Computed values

monoclinic HfO2 [P21/c], Rh on Hf's site, charge +2, spin 3/2, about C1 symmetry, nucleus: O with 1 Rh at 1.90 Å and 2 Hf at 2.11 to 2.17 Å, 1.9 Å from the atom with the most spin by PBEsol on HSE06 geometries (remark: a lower, rearranged state exists) → ¹⁷O A_iso -2.75 MHz, axial component of the ¹⁷O hyperfine tensor, (A∥ − A_iso)/2 -6.83 MHz, ¹⁷O quadrupole coupling constant -5.38 MHz, atomic spin population (Voronoi partitioning) 0.181 electrons